Simulation summary

LiY3O3N [Pm-3m] was studied in a search for other structures (r2SCAN, from learned potentials' guesses), where its energy of the lowest-lying other polymorph found by crystal structure prediction with respect to the given structure equals 0.0 meV/atom. Within a search for other structures (r2SCAN, from learned potentials' guesses), Rb3Ag [C2/m] is found to have an energy of the lowest-lying other polymorph found by crystal structure prediction with respect to the given structure of -1 meV/atom. Within a search for other structures (r2SCAN, from learned potentials' guesses), PaC [Fm-3m] is found to have an energy of the lowest-lying other polymorph found by crystal structure prediction with respect to the given structure of 25 meV/atom.